DFT results

Ba2CuO2I (space group Pmmn) / r2SCAN+rVV10 / ε_s 8
CdHfO3 (space group R-3) / r2SCAN meta-GGA / ε_s 15